Calculated properties

unsupported (001) thin film of β-phase (C2/m) Ga2O3 with a thickness of 6 cation layers, indexed on a 12.2 × 3.0 × 5.8 Å cell, 2×1 cell, with 4 H2O taken up on each face per 37 Å² cell by one-shot HSE06 on r2SCAN+rVV10 orbitals and geometries (remark: not checked against measurements) → energy relative to the bulk β (C2/m) phase and free H2O at 0 K -134.5 meV per cation